{"compound": "β-Si₃N₄(0001) surface with 6.0 NH₂ and 6.0 NH groups per nm²", "system": "C atom (in C6H19HfN4; bonded to 2 H, N and C; one of 2 alike) of the adsorbed product of the step N-Hf(NEtMe)3* + N2H4 → N-Hf(NEtMe)2(NHNH2)* + HNEtMe (earlier: Hf(NEtMe)4 binds at N-H and loses NEtMe as HNEtMe), adsorbed at a surface density of 0.67 × 10¹⁴ per cm²", "method": "r²SCAN on r²SCAN+rVV10 geometries", "remark": "the product may have lower forms", "net Bader charge of the carbon atom in the ground state [e]": 0.40, "C Bader charge (core-hole state, incl. hole charge) [e]": -0.73, "gain in QTAIM electron population of the adsorbate due to the core hole (exaggerates the charge transfer)": 0.11, "spread of the C 1s initial-state shifts across like atoms (highest minus lowest) [eV]": 0.13}
{"compound": "silylated SiO₂ (α-cristobalite, (101) face) with 2.4 –OSi(CH₃)₃ and 2.4 residual OH per nm²", "system": "C atom (bonded to 3 H and Al; one of 3 alike) of intact adsorbed AlMe3, adsorbed at a surface density of 0.61 × 10¹⁴ per cm²", "method": "r²SCAN on r²SCAN+rVV10 geometries", "remark": "one of several forms of this termination", "net Bader charge of the carbon atom in the ground state [e]": -0.71, "C Bader charge (core-hole state, incl. hole charge) [e]": -1.35, "gain in QTAIM electron population of the adsorbate due to the core hole (exaggerates the charge transfer)": 0.09, "spread of the C 1s initial-state shifts across like atoms (highest minus lowest) [eV]": 0.40}
{"compound": "gaseous tris(isopropylcyclopentadienyl)lanthanum (La(iPrCp)3)", "system": "C atom (bonded to 3 H and C; the lower in binding energy of 2 such; one of 4 alike), gas phase, single molecule", "method": "r²SCAN on r²SCAN+rVV10 geometries", "net Bader charge of the carbon atom in the ground state [e]": 0.14, "C Bader charge (core-hole state, incl. hole charge) [e]": -1.12, "spread of the C 1s initial-state shifts across like atoms (highest minus lowest) [eV]": 0.18}
{"compound": "bare Ru(0001)", "system": "C atom (in CO; bonded to O, and to 3 Ru of the surface; one of 2 alike) of reacted Cr(CO)6 (split into C4CrO4 (on Ru) and 2 × CO (on Ru)), coverage 0.99 per nm²", "method": "r²SCAN on r²SCAN+rVV10 geometries", "remark": "other products may be lower", "net Bader charge of the carbon atom in the ground state [e]": 0.64, "C Bader charge (core-hole state, incl. hole charge) [e]": -0.04, "gain in QTAIM electron population of the adsorbate due to the core hole (exaggerates the charge transfer)": 1.16}